Compound; Symmetry; System; Method; Longest distance from Mo to its first shell of neighbours [Å]; Strain normal to the (001) plane [%]
WMoIrCoCu4; Amm2, orthorhombic; -1% biaxial strain in the (001) plane; r²SCAN; 2.765; 1.346